compound & space group & case & theory & remark & result \\
\hline
BaNiO3 & P63mc, hexagonal & nickel-site silver (Ag_Ni), site fraction 1/6 & DFT (r2SCAN) & doubtful & net spin magnetic moment per cell 1 μB; highest spin magnetic moment among all atomic sites 0.335 μB \\
orthorhombic Ta$_{5}$VN$_{10}$ & Amm2 & - & DFT (PBEsol) & - & theoretical energy band gap 0.3 eV \\
rhombohedral Zn$_{3}$In$_{2}$Se$_{6}$ & R3 & Pb$_{\mathrm{In}}$ (site 2 of 2), 1 out of 6 & DFT-LDA & doubtful & net spin magnetic moment per cell 0.227 μB; highest spin magnetic moment among all atomic sites 0.044 μB \\
Fe2C & - & (010) film, about 10 Å thick, with Cr for the outermost Fe & DFT (PBEsol) & - & average nearest-neighbour interatomic distance 1.892 Å; thickness excluding van der Waals radii 9.037 Å; nearest-neighbor distance between a substituted site and the rest of the film 1.986 Å \\
(010) orthorhombic BaMgSi surface & Pnma & 11.9 Å thick film & DFT-LDA & doubtful: it includes the strain energy of another functional's geometry & specific surface energy 0.9 J/m2 \\
Sr3Zr2PbO9 & P-3m1 & - & mBEEF & - & E$_{f}$ -3.0 eV per atom \\
TaNi4P2 & P42/mnm & (001) surface, 5.2 Å film & hybrid DFT (HSE06) & - & work function 4.7 eV \\
orthorhombic Ba$_{3}$Au$_{3}$Ag$_{2}$ & Cmcm & - & DFT (PBEsol) & - & E$_{f}$ -0.5 eV per atom \\
Ta2Sn3SSe9 & P1 & neutral Se vacancy (site 1 of 9), 30-atom cell, from the pure elements & DFT (r2SCAN) & doubtful: it includes the strain energy of another functional's geometry & E$_{form}$ 2.1 eV \\
Nb10Sn7 & P-31m & neutral O interstitial, 34-atom cell, Sn-rich & DFT (r2SCAN) & - & E$_{form}$ -2.3 eV \\
Nb3MoCo8 & P3m1 & neutral N interstitial, 36-atom cell & DFT (r2SCAN) & - & maximum host-atom displacement Δr$_{max}$ 0.366 Å \\
Li2SrSe2 & P-3m1 & neutral Sr vacancy, 30-atom cell & hybrid DFT (HSE06) & doubtful & net spin magnetic moment per cell 0.500 μB; highest spin magnetic moment among all atomic sites 0.057 μB \\